Calculated properties

rev-vdW-DF2 on r2SCAN+rVV10 geometries predicts that an individual H2O molecule on an unsupported, one-atom-thick h-BN membrane perforated by removing one six-atom ring, with each of the 6 rim atoms bonded to one hydrogen atom (remark: r2SCAN+rVV10 missed its lab check on the few such cases measured; partly strain, at r2SCAN+rVV10's lattice constant) has a permeation TS energy (gas-phase reference) of 0.71 eV and a penetration barrier relative to the physisorption minimum of 0.92 eV.
r2SCAN+rVV10 predicts that an isolated Cl2 molecule on unsupported graphene with a V_6 pore (one hexagon removed) lined by 6 O atoms in place of C (remark: r2SCAN+rVV10 missed its lab check on the few such cases measured) has a permeation TS energy (gas-phase reference) of 0.41 eV, an E_ads (physisorption, negative = bound) of -0.273 eV, an energy at the minimum within the aperture relative to the separated gas and sheet of 0.141 eV, a penetration barrier relative to the physisorption minimum of 0.68 eV and an activation energy E_a from the in-pore minimum to the highest point of the crossing path of 0.269 eV.